{"compound": "bare W(110)", "system": "H2O adsorbed on a full inhibitor layer of (diethylamino)trimethylsilane (bound by SiMe3(NEt2) → SiC7H18N* + ½ H2; 2.0 per nm²), 1.48 nm² cell", "method": "r²SCAN+rVV10", "nearest-neighbour distance from the molecule's H to surface C [Å]": 2.17, "total Bader charge of the adsorbed molecule [e]": -0.11}
{"compound": "amorphous MoO3 with 4.1 OH per nm² (a model of molybdenum's native oxide)", "system": "reaction O-H* + Ru(EtCp)2 → O-Ru(EtCp)* + EtCpH (Ru(EtCp)2 = bis(ethylcyclopentadienyl)ruthenium) at a full inhibitor layer of aniline (bound by aniline + OH* → C6H6N* + H2O; 2.7 per nm²), less one molecule per cell,, 1.46 nm² cell, gas at 10 Pa", "method": "transition-state theory on HSE06-D3(BJ)//r²SCAN+rVV10", "remark": "not checked against measurements; an unconfirmed saddle; one patch of a glass that a learned potential made; with estimated vibrations", "log10 of the site-normalized net reaction rate in s⁻¹ at 150 °C, with competing channels neglected": -13.0, "log10 of the site-normalized net reaction rate in s⁻¹ at 250 °C, with competing channels neglected": -9.6, "log10 of the site-normalized net reaction rate in s⁻¹ at 350 °C, with competing channels neglected": -7.4}